Simulation summary

| Compound | Case | Functional | Remark | Log10 of the reaction probability per collision from the gas (300 °C, if the layer doesn't block it) |
|---|---|---|---|---|
| reaction Rh(cod)(Cp)* → Rh(cyclo[CCHCHCHCH])(cod)* + H* on Rh(211) precovered with 1.1 (Cp) per nm² | 1.78 nm² cell, cod: 1,5-cyclooctadiene | harmonic transition-state theory on rev-vdW-DF2 | this method missed its lab check on clean surfaces' barriers; may be too fast, as any rise to the separated fragments isn't counted | 0.0 |
| reaction Ru(EtCp)(dmpd)* → Ru(EtCp)* + dmpd* on Ru(10-15) precovered with 5.9 O per nm² | 1.69 nm² cell, dmpd: 2,4-dimethylpentadienyl | harmonic transition-state theory on RPBE//rev-vdW-DF2 | the barrier may be far too high, as the path may not begin at the reactant's lowest pose; the layer rearranges into a higher form than its reference, and a lower one may exist; the search may have missed a lower arrangement of the layer; may be too fast, as any rise to the separated fragments isn't counted | -9.9 |
| elementary step Ir(acac)3* → Ir(CH3C(O)CC(CH3)O)(acac)2* + H* on Ir(211) with 1.1 acac nm⁻² preadsorbed | 1.82 nm² cell, acac: acetylacetonate | harmonic transition-state theory on RPBE//rev-vdW-DF2 | any barrier to entering the layer is left out; may be too fast, as any rise to the separated fragments isn't counted | -24.2 |
| surface reaction N2O_ads → N2_ads + O_ads on Mo(110) with 10.7 × 10¹⁴ cm⁻² of preadsorbed CO | lateral cell area: 1.12 nm² | harmonic transition-state theory on RPBE//rev-vdW-DF2 | the layer rearranges into a higher form than its reference, and a lower one may exist; any barrier to entering the layer is left out | -9.1 |